First-principles data

At the r²SCAN + T-matrix and Boltzmann transport level, Zn on the Si site (Zn_Si) in 4H-SiC (4H, hexagonal silicon site, -2 charge state, defect density 1e20 cm⁻³, electron-phonon scattering neglected) (remark: this method missed its lab check on dopants that give free carriers; the defect's scattering is probably a little low) shows a mean phonon-defect scattering rate τ⁻¹ at 2 THz from the force-constant perturbation VK alone of 0.038 ns⁻¹, a mean phonon-defect scattering rate τ⁻¹ at 3 THz from the force-constant perturbation VK alone of 0.20 ns⁻¹, a mean phonon-defect scattering rate τ⁻¹ at 4 THz from the force-constant perturbation VK alone of 0.72 ns⁻¹, a mean phonon-defect scattering rate τ⁻¹ at 6 THz from the force-constant perturbation VK alone of 9.6 ns⁻¹, a mean phonon-defect scattering rate τ⁻¹ at 8 THz from the force-constant perturbation VK alone of 110 ns⁻¹ and a mean phonon-defect scattering rate τ⁻¹ at 12 THz from the force-constant perturbation VK alone of 76 ns⁻¹. According to HSE06 (partly with r²SCAN force constants) + T-matrix and Boltzmann transport, Pb on the Al site (Pb_Al) in AlN (charge -1, defect conc. 1E20 cm-3, w/o free-carrier scattering) (remark: the same calculation in r2SCAN missed its lab check on dopants that give free carriers; the defect's scattering is probably a little low) has a mean phonon-defect scattering rate τ⁻¹ at 2 THz from the force-constant perturbation VK alone of 1.7 ns⁻¹, a mean phonon-defect scattering rate τ⁻¹ at 3 THz from the force-constant perturbation VK alone of 17 ns⁻¹, a mean phonon-defect scattering rate τ⁻¹ at 4 THz from the force-constant perturbation VK alone of 190 ns⁻¹, a mean phonon-defect scattering rate τ⁻¹ at 6 THz from the force-constant perturbation VK alone of 140 ns⁻¹, a mean phonon-defect scattering rate τ⁻¹ at 8 THz from the force-constant perturbation VK alone of 120 ns⁻¹ and a mean phonon-defect scattering rate τ⁻¹ at 12 THz from the force-constant perturbation VK alone of 89 ns⁻¹.